Simulation summary

a free-standing (001) slab of nonpolar orthorhombic (Pbcn) Hf0.5Zr0.5O2 with 6 cation layers (indexed on a 5.0 × 5.7 × 5.2 Å cell, Hf and Zr in alternate planes, with 2 H2O taken up on each face per 28 Å² cell) was studied in r²SCAN+rVV10 (remark: not checked against measurements; sensitive to the arrangement of H; the k-mesh can miss a band edge), where its electron affinity (from the bulk band edge, mean of both faces) equals 1.94 eV.
Within ωB97M-V/C-PCM//B3LYP-D4, the aqueous oxidation of the Ge-Si bond of GeH(OH)2-SiH3 (a cluster model of SiGe) by H2O2 (3 further explicit waters, etchant at 1 mol/L, multistep oxidation) (remark: this method missed its lab check; in ωB97M-V/SMD it lies below a neighboring minimum, so is no barrier from that side) is found to have a Gibbs energy of the first transition state relative to the separated reactants (Si-O forms and 2 H transfers, 25 °C) of 76.9 kJ/mol.
Within rev-vdW-DF2, AlHI adsorbed on Al-terminated Al3Ti(110) is found to have a net Bader charge on the adsorbate of -0.72 e, a work function change on adsorption (one adsorbate per 1.4 nm²) of 0.30 eV and a highest harmonic wavenumber of the adsorbate of 1231 cm-1.
a stack of amorphous HfO2 between W(110) electrodes with 6.2 more O per nm² (interface 1) was studied in LAK (remark: one small model of the interface; the same calculation in HSE06 failed its lab check on electron barriers), where its hole barrier from the Fermi level to the oxide's VBM equals 3.47 eV.